Simulation summary

crystal; symmetry; case; functional; E_vac − EF [eV]
CaCuIn (101̄0) surface; P6̄2m; 12.7 Å thin film; DFT-r2SCAN; 2.8
LaYO₂; -; (112̄0)-oriented film, ~13 Å thick, indexed on the ordered crystal's axes, outermost La replaced by Lu; DFT-HSE06; 2.4